CaO4Cl2 (Ccce), sheet, 1 layer; HISS; computed minimum direct energy gap: 5.781 eV; hole conductivity effective mass (directional harmonic mean): 4.351 m₀
(11-20) TaSnSe2 surface (P-6m2), slab thickness = 6.8 Å; PBEsol; surface energy σ: 0.94 J m-2
MgLa2FeSe5S (P1); PBEsol; net magnetization: 0.15 μ_B/atom
FePt2Ni, (100) film, about 9 Å thick, with ruthenium in place of the outermost iron; r2SCAN; net magnetization: 1.13 μ_B/atom
Zr3Zn4In2 (C2/m); PBEsol; cell volume per atom: 18.2 Å3/atom
(110) Y3Zn2Ga surface (P4/mmm), slab thickness = 9.9 Å; WC; WF: 2.93 eV
ordered Mg1.5Zn1.5La (R3m), Ga substitutional on Zn (GaZn) (site 1 of 3), site fraction 1/12; HSE06; substitution energy: -0.36 eV
TiMo3STe7 (Pm), Br substitutional on Te (BrTe) (site 1 of 7), site fraction 1/14; rVV10; D(E) averaged from about 0.4 eV below to about 0.4 eV above EF: 0.580 states/eV per atom
(010) Tl5BiSe4 surface (C2/m), slab thickness = 4.3 Å; HSE06; computed band gap Eg: 2.01 eV
(11-20) Ti3WRu4 surface (R-3m), slab thickness = 4.3 Å; HSE12s; D(E) averaged from about 0.2 eV below to about 0.2 eV above EF: 0.578 states/eV per atom
Mg3Cd4S4Se3 (P1), neutral S vacancy (VS) (next to 1 Cd and 3 Mg), simulation box of 28 atoms; HSE06; average outward relaxation of the first-neighbor shell around the defect: -0.167 Å; largest host-atom relaxation distance: 0.843 Å
PbSn4S5 (I4); PBEsol; computed E_gap (HOMO-LUMO): 0.088 eV; computed widest gap in the density of states around EF: 0.503 eV